Simulation summary

Formula & Space group & Theory & Remark & Result \\
\hline
LiNbO3 & Pbcm, No. 57 & r2SCAN meta-GGA & - & CBM effective mass 0.79 m_0 \\
Sr3Ir2O9 & R-3c, No. 167 & r2SCAN meta-GGA & - & energy offset ΔE to the next same-spin valence band 0.00 eV \\
LaTaIr2Al & I-4m2, No. 119 & r2SCAN meta-GGA & - & L* (CIELAB colour) 73; CIELAB a* 4; yellowness (b*) -3; chroma in the CIE L*a*b* colour space 5 \\
La2Zn3Ge6 & Cmcm & r2SCAN meta-GGA & - & calculated band gap E_g 0.00 eV \\
CsLi2AcBi2 & P-3m1, No. 164 & HSE06 hybrid DFT & - & calculated direct gap E_g^dir 1.22 eV; calculated band gap with SOC 0.51 eV; calculated lowest direct energy gap with spin–orbit effects 0.58 eV \\
Ba2MgZn3 & Cmcm, No. 63 & r2SCAN meta-GGA & metallic, and in good metals electrons carry most of the heat & B/G ratio 1.85; longitudinal speed of sound 2.87 km s⁻¹; speed of sound (transverse waves) 1.61 km s⁻¹; average sound velocity 1.79 km s⁻¹; Debye temperature (Θ_D) 173 K; minimum lattice contribution to the thermal conductivity 0.36 W m⁻¹ K⁻¹ \\
La2Pd3PtGa2 & P3m1 & r2SCAN meta-GGA & - & lanthanum 5d density of states at the Fermi energy per eV per lanthanum atom 0.56; lanthanum 4f density of states at the Fermi energy per eV per lanthanum atom 0.088; palladium 4d density of states at the Fermi energy per eV per palladium atom 0.15; platinum 5d density of states at the Fermi energy per eV per platinum atom 0.18; gallium 4s density of states at the Fermi energy per eV per gallium atom 0.046; gallium 4p density of states at the Fermi energy per eV per gallium atom 0.61 \\
Tutton salt Tl2Cu(SO4)2·6H2O & - & r2SCAN meta-GGA & - & E_form -1.17 eV atom⁻¹ \\
La5Ge2As & I4/mcm, No. 140 & r2SCAN meta-GGA & - & electric field gradient V_zz at Ge 9.73 ×10²¹ V/m²; EFG asymmetry (Ge) 0.56; magnitude of the Ge quadrupole coupling constant 46.1 MHz; maximum germanium nuclear quadrupole resonance (NQR) frequency 7.49 MHz; electric field gradient V_zz at As 0.51 ×10²¹ V/m²; EFG asymmetry (As) 0.00 \\
ScPd2Zn9 & R-3m, No. 166 & r2SCAN meta-GGA & - & reflectance at 450 nm 55 %; reflectance at 550 nm 55 %; reflectance at 633 nm 57 %; reflectance at 650 nm 58 % \\
CaTh(PO4)2 & P-1, No. 2 & r2SCAN meta-GGA & - & electric field gradient V_zz at Ca 2.24 ×10²¹ V/m²; EFG asymmetry (Ca) 0.48; magnitude of the Ca quadrupole coupling constant 2.21 MHz; maximum calcium nuclear quadrupole resonance (NQR) frequency 0.461 MHz; electric field gradient V_zz at Th 22.5 ×10²¹ V/m²; EFG asymmetry (Th) 0.81 \\
CsCe2S6 & Amm2, No. 38 & r²SCAN+rVV10 & - & mean Bader effective charge Q_B of Cs 0.83 e; mean Bader effective charge Q_B of Ce 1.92 e; mean Bader effective charge Q_B of S -0.78 e \\